| formula | symmetry | functional | Ag spin moment [μB] |
|---|---|---|---|
| Cs<sub>2</sub>AgF<sub>4</sub> | Cmce, orthorhombic | vdW-DF3-opt2 | 0.42 |